DFT results

amorphous indium zinc oxide (1:1 In:Zn) with one O replaced by Cl, at an O site originally bonded to In at 2.10 Å, In at 2.14 Å, In at 2.17 Å, In at 2.18 Å, Fermi level at the conduction band minimum, against ½Cl2 and ½O2 by HSE06 (relaxed in HSE06) (remark: a learned potential made the glass; not checked against measurements; one site in one model; includes a lasting rearrangement of the glass) -> E_form, charge state -1 4.26 eV
the gas-phase dissociative electron attachment e⁻ + N2H4 → NH2⁻ + NH2, parent molecule: hydrazine by ωB97M-V//ωB97X-D3(BJ) (remark: not checked against measurements) -> thermodynamic energy threshold E_thr at 0 K 2.11 eV
bixbyite In2O3 [Ia-3], Si migration by the interstitial mechanism, path: the lowest for long-range travel, charge +4 by DFT-r2SCAN (remark: not checked against measurements) -> migration barrier 2.35 eV, volume of migration, defined as +∂Em/∂p -6.7 Å^3, dE_m/dε for in-plane biaxial strain, (001) plane (ε > 0 in tension, min. over orientations) -64 meV/%, rate of change of the diffusion barrier with equibiaxial tensile strain in the (001) plane, highest value over orientations 168 meV/%, minimum strain derivative of the migration barrier over orientations, uniaxial stress along [110] (tensile strain positive) -39 meV/%, largest (most positive) strain coefficient of the migration energy among orientations, under uniaxial tension along [110] 154 meV/%
silver (Ag) [Fm-3m, #225], substitutional Os solute on the Ag site at a coherent (111) twin boundary by DFT-r2SCAN -> osmium Bader net charge at the nearest site to the fault plane -0.23 e, d_min(Os–X) at the site nearest the fault plane, X = any neighboring atom 2.863 angstrom, Bader charge of Os far from the fault -0.21 e, distance between Os and its closest neighboring atom, far from the fault 2.861 angstrom, V_rel (far from the fault) -4.4 Å^3
substitutional Cl at the O site in amorphous InGaZnO4, at an O site originally bonded to Ga at 1.82 Å, Zn at 2.01 Å, In at 2.11 Å, Fermi level at the conduction band minimum, against ½Cl2 and ½O2 by DFT-r2SCAN (remark: a learned potential made the glass; not checked against measurements; one site in one model; the ion has left its site, so it's more like an interstitial near a neutral vacancy) -> E_form, charge state -1 2.97 eV
dissociation of adsorbed SiHCl into adsorbed SiCl and an adsorbed H atom on Si-terminated MnP-type RhSi(011) (axes b < a < c) by optB88-vdW//rev-vdW-DF2 (remark: the same calculation in rev-vdW-DF2 missed its lab check) -> activation energy from the adsorbed reactant 0.57 eV
formation of adsorbed carbon and boron atoms from adsorbed BC on silicon-terminated NiSi2(111) by r2SCAN+rVV10//rev-vdW-DF2 (remark: the same calculation in rev-vdW-DF2 missed its lab check) -> activation energy from the adsorbed reactant 2.51 eV
dissociative ionization of gaseous LiI by electron impact to form Li⁺ + I + 2 e⁻ by PBE0-D3(BJ)//ωB97X-D3(BJ) (remark: not checked against measurements) -> thermodynamic energy threshold E_thr at 0 K 8.97 eV
nitrogen-on-oxygen substitutional defect in amorphous indium-gallium-zinc oxide (In:Ga:Zn molar ratio of 1:3:2), at an O site originally bonded to Ga at 1.89 Å, Zn at 1.99 Å, Zn at 1.99 Å, Zn at 2.00 Å, Fermi level at the conduction band minimum, against ½N2 and ½O2 by DFT-HSE06 (remark: a learned potential made the glass; not checked against measurements, and a related check on crystals missed; a single hole may be bound too weakly; one site in one model) -> E_form, charge state 0 5.08 eV
amorphous indium-gallium oxide (3:1 In:Ga), In atom (bonded to 6 O; 3.95 Å from the defect) at an O vacancy holding one H (charge -1; as H on metal; the missing O was bonded to 1 In and 2 Ga; nearest metals Ga at 1.8 Å, In at 2.0 Å, Ga at 2.7 Å, Ga at 3.0 Å and Ga at 3.5 Å) by LAK on r2SCAN geometries (remark: such values missed their lab check, which had only other elements; a learned potential made the glass; it may ionize in a larger cell; metals trap two of the electrons, and in HSE06 such forms are almost never as stable as charge +1) -> ¹¹⁵In nuclear quadrupole coupling constant (C_Q) -193 MHz
step from cyclo[CCHCHCHCHCH]* and O* (initial state) to cyclo[CCCHCHCHCH]* and OH* (final state) on the Ru(10-11) facet by harmonic transition-state theory on r2SCAN+rVV10//rev-vdW-DF2 (remark: the same calculation in rev-vdW-DF2 missed its lab check on barriers) -> 200 °C forward rate constant per site at unit coverages, log10(k/s⁻¹) -2.6, 300 °C forward rate constant per site at unit coverages, log10(k/s⁻¹) 0.2, 400 °C forward rate constant per site at unit coverages, log10(k/s⁻¹) 2.2, common logarithm of the rate constant of the back reaction in s⁻¹ per site, at 300 °C and unit coverages 2.8
free pair of neutral potassium and nickel atoms, lowest electronic state found, relative to the separate atoms by scalar-relativistic MP2 (remark: not checked against measurements; far from CCSD(T), as second order isn't enough) -> interaction potential at an internuclear distance of 1.3 Å 12.62 eV, interaction potential at an internuclear distance of 1.4 Å 6.432 eV
hafnia (HfO2) [Pca2_1, #29], Si_Hf center, charge +1, spin 1/2, about C1 symmetry, nucleus: O with 1 Si at 1.87 Å and 2 Hf at 2.10 to 2.23 Å, 2.23 Å from the atom with the most spin by DD-PBE0 on HSE06 geometries (remark: the electron may be partly the host's own) -> isotropic hyperfine interaction with the oxygen-17 nucleus -47.2 MHz, A_dip(¹⁷O) (A∥ = A_iso + 2A_dip) -42.2 MHz, ¹⁷O quadrupolar coupling constant CQ -3.25 MHz, N↑ − N↓ in the atom's Voronoi cell 0.251 electrons
e + WH5 → H + WH4+ + 2e (dissociative ionization, gas phase) by ωB97M-V//ωB97X-D3(BJ) (remark: not checked against measurements) -> thermodynamic energy threshold E_thr at 0 K 11.18 eV
gas-phase reaction GeH3(CF3) → GeH2 + CHF3 by ωB97M(2)//PBE0-D3(BJ) (remark: the same calculation in ωB97M-V missed its lab check) -> single-step barrier height in enthalpy at 298 K 265.5 kJ/mol
Cd-substituted polar orthorhombic Hf0.5Zr0.5O2 with Cd on 6.25% of cation sites and 3.12% of the O sites vacant to compensate it, stress-free, one quasi-random Hf15Zr15Cd2O62 cell, uniform polarization reversal through the tetragonal structure by r2SCAN+rVV10 (remark: this method missed its lab check; real films switch at far lower fields) -> intrinsic coercive field for forward switching, from the steepest slope of the energy path 10.4 MV/cm, intrinsic coercive field from max. dE/dP along the path, backward switching 5.6 MV/cm
reaction HfCl4* + Si* → HfCl3* + SiCl* on Si-terminated HfSi(210) (axes b < c < a) by r2SCAN+rVV10//rev-vdW-DF2 (remark: the same calculation in rev-vdW-DF2 missed its lab check; the barrier may be too low, as DFT didn't follow the whole path) -> activation energy Ea (reference: reactants adsorbed separately) 1.63 eV
hydroxylated w-ZnO(0001) with a bridging OH coverage of 5.6 nm⁻², surface Zn atom (bonded to 3 O, and to O of the adsorbate; 1.3 Å below the adsorbate-free surface's top heavy atom; Zn-O 1.96 to 1.98 Å, Zn-adsorbate O 2.06 Å) beside intact adsorbed acetic acid, coverage 0.92 per nm² by r2SCAN on r2SCAN+rVV10 geometries (remark: the slab has an unscreened polarization field; at best metastable, as a reacted form is lower; a bond of the surface opens) -> initial-state Bader charge of Zn (no core hole) 1.30 e, q_Bader(Zn) with the core hole (hole charge included) 1.88 e
β-silicon nitride [P6_3/m, #176], Fe_i center, net spin 3 μB at charge -1 and 2 μB at charge -2, in a metastable form at charge -2 by DFT-HSE06 -> (-1/-2) charge transition level above the VBM 5.12 eV, (-1/-2) charge transition level below the CBM 0.65 eV
elementary step CHCNCH* → CHNCC* + H* at the Al/Co-terminated (110) surface of CoAl by r2SCAN+rVV10//rev-vdW-DF2 (remark: the same calculation in rev-vdW-DF2 missed its lab check; the slab's lower magnetic state isn't used) -> activation energy from the adsorbed reactant 1.23 eV
wurtzite-type Al0.75Sc0.25N with boron substituted on 8.33% of the cation sites, (0001) film at -3% biaxial strain, one quasi-random Al32Sc12B4N48 cell, single domain by DFT-PBEsol (remark: the same calculation in r2SCAN+rVV10 missed its lab check) -> d33,f (clamped film, out-of-plane) 5.52 pm/V
the reaction hfac* + NH3* → Hhfac* + NH2* on Ir(111), Hhfac: hexafluoroacetylacetone (enol), hfac: hexafluoroacetylacetonate by RPBE//rev-vdW-DF2 (remark: not checked against measurements) -> reaction energy at infinite separation of the adsorbed species 0.36 eV
cation–anion codoped Pca2₁ HfO2 (Y on 3.12% of cation sites, F on 1.56% of anion sites), stress-free, one quasi-random Hf31YO63F cell, uniform polarization reversal with oxygen crossing the cation planes, through Pbcm by r2SCAN+rVV10 -> transition-state volume per cation 32.51 Å^3, computed energy band gap (at the transition state) 4.9 eV
2H-WS2 [P63/mmc], interstitial F, with the pure elements as reservoirs by r2SCAN+rVV10 with HSE06 band edges (remark: a lower state may be missing; not checked against measurements) -> defect formation energy with EF halfway between the VBM and CBM -1.04 eV, stable charge state q at midgap EF -1 e